HSE06 run on Gd2Pd4SiGe3 (Amm2) finished: DOS near E_F (about ±0.4 eV) = 0.379 states/eV per atom, spin polarization near E_F = -6.40 %, maximum spin magnetic moment on a single atom = 7.133 μ_B, mixing energy relative to GdPd2Si2 and GdPd2Ge2 in the I4/mmm structure = -1.687 meV/atom
PBEsol run on MgZn5SSe5 (Cm), Li substituting for Zn (site 1 of 5), 1 in 15 finished: energy of substitution = 0.2 eV
HSE03 run on Ti4Ru (R-3m), (10-10) surface plane, d_slab = 6.4 Å finished: calculated energy gap = 0.0 eV
HSE06 run on Ba3SiS4O (R3m) finished: atomic volume = 28 Å³ per atom
PBEsol run on TaNb5As2P4 (P1), Zr substituting for Ta, sublattice concentration 1/4 finished: energy of substitution = -0.5 eV
PBEsol run on Ta2Nb4CN5 (P-6m2), O substituting for N (site 1 of 3), sublattice concentration 1/20 finished: DOS near E_F (about ±0.4 eV) = 0.256 states/eV per atom
AM05 run on HfCo4Ag (F-43m), Rh substituting for Co, sublattice concentration 1/16 (remark: doubtful: it includes the strain energy of another functional's geometry) finished: energy of substitution = -0.2 eV
r2SCAN run on Ac4CoCl5 (C2/m), neutral Ac self-interstitial, 30 atoms per supercell, pure elements as reference (remark: doubtful) finished: E_form = 1.4 eV
HSE06 run on Sb2Te5, neutral Sb monovacancy in a sheet, Sb-rich environment, 35 atoms per supercell (remark: doubtful: it includes the strain energy of another functional's geometry) finished: E_form = 1.4 eV
PBEsol run on Li2In2SiS6 (Cc), neutral Li-on-Si antisite defect, 44-atom host supercell finished: total spin magnetic moment of the cell = 1 μ_B, maximum spin magnetic moment on a single atom = 0.173 μ_B
HSE06 run on MgSc2MnO6 (R-3), (11-20) surface plane, d_slab = 10.5 Å finished: ionization energy = 6.9 eV
r²SCANh run on ZnSiO3 (Ibam), Sb substituting for Si, sublattice concentration 1/8 finished: calculated largest energy gap near the Fermi level = 1.923 eV, calculated energy gap between occupied and unoccupied states = 1.912 eV, total spin magnetic moment of the cell = 1 μ_B, maximum spin magnetic moment on a single atom = 0.203 μ_B
r²SCAN50 run on Ga4VO8 (C2/m), Si substituting for Ga (4-fold site), sublattice concentration 1/8 (remark: doubtful) finished: calculated largest energy gap near the Fermi level = 5.674 eV
rev-vdW-DF2 run on L12 TaIr3, Ag substituting for Ir, sublattice concentration 1/24 finished: DOS near E_F (about ±0.4 eV) = 0.410 states/eV per atom
PBEsol run on Ti2Ni (I4/mcm) finished: calculated energy gap = 0.0 eV
r2SCAN run on Ti4Fe3Ni (Pmmm) finished: unit-cell edge length a = 2.949 Å, b = 4.178 Å, cell length c = 8.332 Å
PET-OMat-S+D3(BJ) (machine-learned potential) run on Rb2KRhCl6 (P-3m1) finished: G_Hill = 6.57 GPa, E_VRH = 16.24 GPa, stiffness matrix element C11 = 23.09 GPa, stiffness matrix element C12 = 6.59 GPa, stiffness matrix element C13 = 2.45 GPa, stiffness matrix element C33 = 22.99 GPa
HSE06 run on Cu2HgGeSe2Te2 (Fmm2), (1 1 0) surface plane, d_slab = 11.9 Å finished: ionization energy = 5.0 eV
r2SCAN run on Bi2SO6 (C2/c), (001) surface, 3.9 Å film finished: ionization energy = 6.4 eV
r2SCAN run on Ag16SiGe (C2/m) (remark: doubtful) finished: DOS near E_F (about ±0.4 eV) = 0.251 states/eV per atom
HSE06 run on CuCNS (Cmc21) finished: unit-cell edge length a = 3.882 Å, b = 6.733 Å, cell length c = 10.94 Å, density = 2.824 g/cm^3, mean nearest-neighbour (NN) spacing = 1.476 Å, avg. NN distance (S) = 1.656 Å [lab value: CuCNS (phase not stated): density = 2843 kg/m³ (298 K)]
HSE06 run on MgVGaO4 (Imma), neutral Mg monovacancy, 28-atom host supercell finished: total spin magnetic moment of the cell = 6 μ_B, maximum spin magnetic moment on a single atom = 1.221 μ_B
r²SCAN+SOC run on BaGeP2 (I-42d), (110) surface, 5.1 Å film finished: EA = 2.9 eV
r2SCAN run on KZnSb (P63/mmc), (11-20) surface plane, d_slab = 6.7 Å finished: EA = 2.9 eV
r²SCAN+rVV10 run on zinc blende CdSe (F-43m), Sn substituting for Cd, sublattice concentration 1/16 finished: energy of substitution = 1.5 eV
r²SCAN+rVV10 run on MnPtSe4 (C2/m), sheet, 2 layers (remark: not the ground state) finished: net magnetic moment μ = 0.5 Bohr magnetons per atom
PBEsol run on Ti3VMn4 (P4/mmm), neutral Mn-on-vanadium antisite defect, 32 atoms per supercell, pure elements as reference finished: E_form = 0.6 eV
PBEsol run on Y8Zn2In (C2/m) finished: atomic volume = 27 Å³ per atom
EV93 run on Cs2RbFeF6 (Fm-3m), (110) surface, 13.0 Å film finished: net magnetic moment μ = 0.5 Bohr magnetons per atom
r2SCAN run on KAgC2 (P4/mmm), (110) surface, 6.0 Å film finished: EA = 2.2 eV
r²SCAN+D3(BJ) run on AlBiSe (P21/m), atomically thin sheet, 1L finished: cleavage energy = 0.3 J/m^2
r2SCAN run on YF3 (P-3c1), (0001) surface plane, d_slab = 10.4 Å finished: surface energy = 0.6 J/m^2